Calculated properties

According to HSE, oxygen-site sulfur in low quartz (SiO2) has a highest stable charge of 1 e. At the CCSD(T)//ωB97X-D3(BJ) level, the gas-phase abstraction RuOF4 + SiCl3 → RuOF3 + SiCl3F (remark: the same calculation in ωB97M-V missed its lab check on transition metals' reaction enthalpies) shows a reaction enthalpy at 298 K of -360.3 kJ/mol. According to DD-RSH-CAM, Rh on Si's site in β-Si3N4 (P63/m) (remark: less sure for a partly filled d or f shell; an unsure finite-size correction; the carriers may be the host's own; a charge may not be stable) has a transition level above valence band (-4/-5) of 6.42 eV and a transition level below conduction band (-4/-5) of 0.47 eV. At the RPBE//r2SCAN+rVV10 level, the etch step *AlCl + *OH + HCl(g) → *AlCl-Cl + H2O(g) (HCl turning OH into H2O) on chlorinated α-Al2O3(0001), with 5.1 terminal Cl and 5.1 bridging OH per nm² (1.37 nm² cell) (remark: not checked against measurements; includes a rearrangement after desorption; the product is barely a minimum) shows a desorption energy of the gaseous product of -0.60 eV. According to LAK with a full core hole on r2SCAN geometries, an O atom (neighbours Ga at 1.81 Å (which has 4 O), Zn at 1.86 Å (4 O), In at 2.07 Å (6 O)) in reduced-density amorphous InGaZnO4 (ρ = 5.24 g cm⁻³) (defect-free, quenched sample 1, 1 eV broadening, energy scale calibrated to ZnO's measured peak) (remark: such values missed their lab check; a learned potential made the glass) has an onset of the O K-edge absorption (where the cross-section reaches 0.25 Mb) of 532.26 eV, a centroid of the O K-edge absorption (over 528 to 548 eV) of 538.53 eV, a peak energy of the O K-edge absorption (1st of 2 peaks) of 534.4 eV and a peak energy of the O K-edge absorption (2nd of 2 peaks) of 539.5 eV. At the transition-state theory on ωB97M-V//r2SCAN+rVV10 level, the ligand transfer F* + SiHCl(CH3)2 → Cl* + SiHF(CH3)2, which hands Cl to a top Zr atom (originally bonded to 6 F) on β-ZrF4 (100) surface (1.54 nm² cell) (remark: r2SCAN+rVV10 missed its lab check on barriers) shows a log10 of the rate of crossing the barrier in s⁻¹ (from the gas at 1 Torr, per free site, 150 °C) of -0.3, a log10 of the rate of crossing the barrier in s⁻¹ (from the gas at 1 Torr, per free site, 250 °C) of -0.3, a log10 of the rate of crossing the barrier in s⁻¹ (from the gas at 1 Torr, per free site, 350 °C) of -0.2, a log10 of the rate constant of crossing the barrier in s⁻¹ (from the adsorbed state, 150 °C) of 1.1, a log10 of the rate constant of crossing the barrier in s⁻¹ (from the adsorbed state, 250 °C) of 3.1 and a log10 of the rate constant of crossing the barrier in s⁻¹ (from the adsorbed state, 350 °C) of 4.5. At the LDA on r2SCAN+rVV10 geometries level, an unsupported 12-cation-layer (001) slab cleaved from ferroelectric o-HfO2 (Pca21) (polar axis c, with 2 H2O taken up on each face and 1 × (H⁺ taken off on the positive face and H⁺ added on the negative face) per 26 Å² cell) (remark: not checked against measurements; sensitive to the arrangement of H) shows a vacuum level at the polarization's positive face minus that at its negative face of 1.11 eV. According to harmonic transition-state theory on optB88-vdW//rev-vdW-DF2, PH2(a) → PH(a) + H(a) on CoSi(100)-Co/Si (remark: the same calculation in rev-vdW-DF2 missed its lab check on barriers) has a log10 of the forward rate constant in s⁻¹ (200 °C) of 10.3, a log10 of the forward rate constant in s⁻¹ (300 °C) of 10.8, a log10 of the forward rate constant in s⁻¹ (400 °C) of 11.2 and a log10 of the backward rate constant in s⁻¹ (300 °C, per site at unit coverages) of 9.9.